DFT results

Formula	Space group	Functional	Remark	Energy of formation [eV/atom]
CdHf₃N₄	Pm-3m	OFR2	-	-1.42
Rb₂PtP₂	Cmcm	DFT-PBEsol	-	-0.52
Ge2BiSbTe5	Cm	DFT-HSE06	-	-0.08
Rb₃Sc₂AlSb₃H₃	R3	PET-MAD-S 1.6+D3(BJ) (machine-learned potential)	-	-0.56
Ga8N5P3	P3m1	DFT (LDA)	doubtful: it includes the strain energy of another functional's geometry	-0.42
GaSnSb	P-3m1	DFT-r2SCAN	-	-0.09
Fe4Si3Ge	Im-3m	DFT-r2SCAN	-	-0.09
AgGeP	R3m	DFT-PBEsol	-	0.20
cubic Laves phase SrPd2	Fd-3m	DFT-r2SCAN	-	-0.67
Sn2Cd3SeTe4	R-3m	DFT (LDA)	doubtful: it includes the strain energy of another functional's geometry	-0.26
In₂GaAlSb₄	Pmm2	PET-MAD-S 1.6 (machine-learned potential)	-	-0.23
RbTlS	R3m	r2SCAN+D3(BJ)-ATM	-	-0.90
strontium pyroantimonate weberite	-	MACE-MPA-0 (machine-learned potential)	-	-2.30
CaYLiS₃	C2/m	DFT-PBEsol	-	-1.99
SnGe₂S₅Te	P1	rVV10	-	-0.26
NbPt₂	Immm	LAK	doubtful: it includes the strain energy of another functional's geometry	-0.76